Calculated properties

the reaction Ni(CH2CHCH2)2(g) + 2 SiH3N(CH3)2(g) → NiSi2(s) + 2 CH3NCH2(g) + 3 C2H2(g) + 6 H2(g) was studied in optB88-vdW//rev-vdW-DF2 (remark: this method missed its lab check, putting depositions too far uphill), where its electronic reaction energy equals 7.85 eV, its reaction free energy with each gas at 1 bar (200 °C) equals 1.77 eV, its reaction free energy with each gas at 1 bar (300 °C) equals 0.73 eV and its reaction free energy with each gas at 1 bar (400 °C) equals -0.33 eV.
Tiᵢ in monoclinic HfO₂ (total spin moment of 0 μB in the 0 charge state and 1 μB in the -1 charge state) was studied in DD-r2SCAN (remark: the spin is unsure; a lower electronic state was found; such values missed their lab check), where its vertical photoionization energy (electron release from charge -1) equals 1.85 eV.
Within r2SCAN+rVV10, the reaction Hf(NMe2)3* → Hf(NMe2)2* + NMe2* (further dissociation; following Hf(NMe2)4 → Hf(NMe2)3* + NMe2*; the grafted Hf is bonded to three O of the surface) on bare m-ZrO₂(1̄11) (surface cell area 1.33 nm²) (remark: not checked against measurements) is found to have an activation barrier of 1.50 eV and a reverse barrier of 0.24 eV.
Within rev-vdW-DF2, H₂O_ads → OH_ads + H_ads on silicon-terminated TaSi₂(101̄2) (remark: this method missed its lab check; the surface itself rearranges) is found to have an activation barrier from the adsorbed reactant of 0.41 eV and an energy of the transition state relative to the gas-phase reactant of -0.03 eV.
a-HfO₂/a-InGa₃Zn₂O₈ interface with a nearby oxygen vacancy (0.2 Å into the amorphous HfO2 from interface 1, total charge +2, reaction: H in the O vacancy + H on a nearby anion → the vacancy + H2) was studied in HISS (remark: one path at one site in one model; an end point may not be fully relaxed; the reactants have a lower arrangement; not checked against measurements), where its forward barrier equals 0.29 eV.
One CH4 molecule in hydrogenated a-SiC containing 42 atom % H (Si₄₀C₄₄H₆₀ supercell) (at one cell's bottleneck, in a ring of 9 Si and 9 C atoms, centred 1.53 Å from the nearest atom of the undisturbed glass, closest contact H to H 1.67 Å, at the transition state) was studied in r2SCAN+rVV10 (remark: the glass is a bond-switching model), where its harmonic wavenumber of the guest with the glass held still (highest mode) equals 3260 cm-1, its harmonic wavenumber of the guest with the glass held still (2nd highest mode) equals 3240 cm-1, its harmonic wavenumber of the guest with the glass held still (3rd highest mode) equals 3150 cm-1, its harmonic wavenumber of the guest with the glass held still (4th highest mode) equals 3040 cm-1, its harmonic wavenumber of the guest with the glass held still (5th highest mode) equals 1560 cm-1 and its harmonic wavenumber of the guest with the glass held still (6th highest mode) equals 1530 cm-1.
Within RPBE on rescaled PBEsol geometries, a suspended (111)-oriented film, 3.02 nm in thickness, of AlCo (Pm3̄m, cubic) (37 atomic layers thick, Al-terminated top and bottom, current in the [101̄] direction at 300 K) (remark: not checked against measurements) is found to have a ballistic conductance per width of 15.8 G₀/nm, a ballistic conductance per cross-sectional area of 0.399 ×10¹⁵ S/m², a ratio to the bulk's ballistic conductance per area of 0.953 and a ratio to the bulk's conductivity (at the same constant relaxation time) of 0.703.
Within r2SCAN meta-GGA, interstitial H at the coincidence interface of Si-terminated CoSi2(111) with N-terminated wurtzite AlN(000-1) (interfacial solute density of one atom per 1.10 nm², 9:13 surface cells in coincidence at 13.9°, AlN side strained by 0.7% and 0.7%) (remark: not checked against measurements; an idealized interface, with no sites tried inside the AlN; the conductor would break within itself first; includes a transfer of charge that parted faces wouldn't have) is found to have a free-surface segregation energy from an interstitial site in bulk CoSi2 (negative if bound) (solute on the AlN fracture surface) of -3.38 eV.
Within r2SCAN-D4//PBE0-D3(BJ), the gas-phase reaction Mo(OEt)5 → MoH(OEt)4 + MeCHO (remark: not checked against measurements; the saddle lies below the separated products) is found to have an activation enthalpy at 298 K (one step) of 172.5 kJ/mol.
A Zn atom (bonded to 4 O at 1.97 to 2.01 Å) in amorphous ternary oxide containing indium and zinc in a mole ratio of 1 to 5 (defect-free, melt-quenched sample 2) was studied in r2SCAN meta-GGA (remark: such values missed their lab check; a learned potential made the glass), where its quadrupole coupling C_Q of ⁶⁷Zn equals -16.9 MHz and its field-gradient asymmetry η equals 0.81.
Within HSE06 on r2SCAN geometries, an ordered alloy with Sc on 1 of 8 In sites in InP (F-43m) (neutral In7ScP8 cell of symmetry F-43m, in tension along [111], other stresses relaxed) (remark: not checked against measurements; earlier instabilities weren't tested) is found to have an ideal tensile strength (estimated at r2SCAN's peak strain) of 12.3 GPa.
Within ωB97X-D3(BJ), gaseous Fe(C6H6) (name: (benzene)iron) is found to have a Hirshfeld charge on the Fe atom of 0.17 e, a Hirshfeld charge on the benzene ligand of -0.17 e, a Hirshfeld spin population on the Fe atom of 2.30 and a Hirshfeld spin population on the benzene ligand of -0.29.
Within rev-vdW-DF2, epsilon-TaN (P6̄2m, hexagonal) is found to have a shortest N-N distance of 2.779 Å, a shortest N-Ta distance of 2.046 Å and a shortest Ta-Ta distance of 2.913 Å.
an isolated system of one neutral carbon atom and one neutral titanium atom (most stable electronic state found, E = 0 for the dissociated atoms) was studied in scalar-relativistic ωB97M-V (remark: not checked against measurements), where its interaction energy (0.8 Å apart) equals 58.81 eV, its interaction energy (0.9 Å apart) equals 31.97 eV, its interaction energy (1 Å apart) equals 16.22 eV, its interaction energy (1.1 Å apart) equals 7.164 eV, its interaction energy (1.2 Å apart) equals 1.940 eV and its interaction energy (1.3 Å apart) equals -1.043 eV.
Within ωB97M-V//ωB97X-D3(BJ), the gas-phase dissociation SiHBr2I → SiHBr2 + I (remark: not checked against measurements) is found to have a bond dissociation energy at 0 K of 3.04 eV.
gaseous TaCl3(NMe2) (name: trichloro(dimethylamido)tantalum) was studied in ωB97M-V//ωB97X-D3(BJ) (remark: a ground state's spin is unsure; spin-contaminated), where its change in the anion's energy on relaxing from the neutral's geometry equals -0.45 eV.
Within RPBE//rev-vdW-DF2, the reaction 2 Ru(CO)5(g) + 3/2 Si2H6(g) → Ru2Si3(s) + 10 CO(g) + 9/2 H2(g) (remark: this method missed its lab check, putting depositions too far uphill) is found to have an electronic reaction energy of 3.19 eV, a reaction free energy with each gas at 1 bar (200 °C) of -4.12 eV, a reaction free energy with each gas at 1 bar (300 °C) of -5.50 eV and a reaction free energy with each gas at 1 bar (400 °C) of -6.86 eV.
Within RPBE on r2SCAN+rVV10 geometries, one Mo atom on free-standing pristine graphene, at 4% biaxial tension (remark: not checked against measurements; assumes that the spin changes freely) is found to have a barrier to pass through the sheet from where it lands of 4.93 eV.
Clᵢ in AlIn₃As₄ (P4̄3m, cubic) (chemically ordered alloy) was studied in r2SCAN+rVV10, where its Bader charge of the Cl atom (defect charge +1) equals -0.72 e and its Bader charge of the Cl atom (defect charge -1) equals -0.86 e.
Within r2SCAN+rVV10, monoclinic (P21/c) ZrO2 with Ge on 6.25% of the cation sites (clamped to the polar phase's (001) plane at +1% biaxial strain, in its own lowest orientation, one quasi-random Zr30Ge2O64 cell) (remark: not checked against measurements) is found to have a shortest edge of the pseudocubic cell of 5.093 Å, a middle edge of the pseudocubic cell of 5.152 Å and a longest edge of the pseudocubic cell of 5.349 Å.
Within r2SCAN+rVV10, the band of the antisymmetric C-H stretch of CH3 bonded to N (the lower in wavenumber of 2 such; 3 modes per cell) at the reacting site after the step N-H* + Hf(NMe2)4 → N-Hf(NMe2)3* + HNMe2 on β-Si₃N₄(0001) with 6.0 NH₂/nm² and 6.0 NH/nm² (1.5 nm² supercell) (remark: such values missed their lab check in r2SCAN+rVV10; the product may have lower forms) is found to have a harmonic wavenumber (intensity-weighted mean) of 2934 cm-1, an anharmonic wavenumber (Morse estimate) of 2801 cm-1 and a harmonic wavenumber with D in place of H of 2171 cm-1.
The removal of one surface atom as SiH(g) on clean p(2×2)-reconstructed Si(100) surface with asymmetric (buckled) dimers after uptake of 1.7 H atoms/nm² (surface unit cell of 1.18 nm²) was studied in RPBE//r2SCAN+rVV10 (remark: not checked against measurements; an upper bound), where its removal energy (at the easiest site found, with any ligands taken from the surface) equals 5.97 eV.
the gas-phase reaction GeH3(NEt2) → GeH2 + HNEt2 was studied in ωB97M(2)//PBE0-D3(BJ) (remark: not checked against measurements), where its activation enthalpy at 298 K (one step) equals 216.3 kJ/mol.
Within harmonic transition-state theory on RPBE//rev-vdW-DF2, RuHCl₃(a) → RuCl₃(a) + H(a) on the Ru(0001) facet is found to have a log10 of the forward rate constant in s⁻¹ (200 °C) of 9.4, a log10 of the forward rate constant in s⁻¹ (300 °C) of 10.3, a log10 of the forward rate constant in s⁻¹ (400 °C) of 10.8 and a log10 of the backward rate constant in s⁻¹ (300 °C, per site at unit coverages) of 10.7.